Calculated properties

CdTlP3O6 in R3; PBEsol (remark: doubtful); harmonic mean of the directional hole effective masses: 1.538 m0
Zr2NbN3 in Immm; r2SCAN; cell volume per atom: 11.6 Å³/atom
Cu2ZnGeTe4 in I-4; r2SCAN; length of lattice vector a: 6.023 Å; lattice parameter c: 11.99 Å; crystallographic density D_x: 5.922 g/cm³; avg. NN distance r_NN: 2.580 Å; shortest Zn–neighbor distance in the first coordination shell: 2.637 Å; longest Zn–neighbour distance in the first coordination sphere: 2.637 Å; vs observed: Cu2ZnGeTe4 (stannite, I-42m): density 6.067 g/cm³ (300 K, X-ray)
AgSbSe in Pnma; PET-OMAD-S (machine-learned potential); Voigt–Reuss–Hill shear modulus: 9.45 GPa; modulus of elasticity (Hill average): 26.44 GPa; Poisson's ratio (Voigt–Reuss–Hill average): 0.399; longitudinal sound speed in the polycrystalline material: 3.057 km/s; polycrystalline transverse sound velocity: 1.254 km/s; elastic-constant Debye temperature T_D: 138.4 K
Ru2CuAg in Pmmm; PET-OMAD-S (machine-learned potential) (remark: without LO-TO splitting); highest-frequency Γ mode without LO–TO splitting: 240 cm^-1
ordered Sn0.125Ge0.625Si0.25 in Cmm2; PET-OMAD-S (machine-learned potential) (remark: without LO-TO splitting); highest-frequency Γ mode without LO–TO splitting: 369 cm^-1
SrLiSb in P-6m2; HSE06; enthalpy of formation: -0.99 eV per atom
YAsS2 in Cm; r2SCAN; average electron effective mass: 0.42 m0
CaMg3Bi2N6 in P1; PET-OMat-S (machine-learned potential); bulk elastic modulus: 93 GPa
RbKTl2In4Te4 in C2/m, same cell size and shape as RbKTl2Au4Te4; HSE06; computed E_g^dir: 0.388 eV
Hf3Rh6ZnGa2 in Immm; PET-MAD-S 1.6 (machine-learned potential) (remark: doubtful: the cell and its end members may not have kept one structure); mixing energy relative to HfRh2Zn and HfRh2Ga in the Fm-3m structure: -1.426 meV atom⁻¹
Zn2Hg2SeTe3 in P3m1, -2.4% isotropic strain within the (10-10) plane; HSE06; cell volume per atom: 29.9 Å³/atom
SrCaYAgSe4 in P2/m, biaxially strained by +1.6% in the (001) plane, cell otherwise fixed; HSE06; computed band gap E_g: 1.91 eV
NiSi2 in Fm-3m, biaxially strained by +3.6% in the (111) plane, cell otherwise fixed; PBEsol; resistivity ρ at 300 K: 12.1 micro-ohm cm; vs observed: unstrained NiSi2 (Fm-3m): resistivity 50 μΩ cm
Na2PbSnCl6 in R3, -2% uniaxial deformation along [0001]; PBEsol; cell volume per atom: 27.8 Å³/atom
CoRhSi4 in I422; vdW-DF3-opt1; mean density of states in a window of roughly ±0.4 eV centred on E_F: 0.347 states/eV per atom; mixing energy relative to CoSi2 and RhSi2 in the I4/mcm structure: 40.59 meV atom⁻¹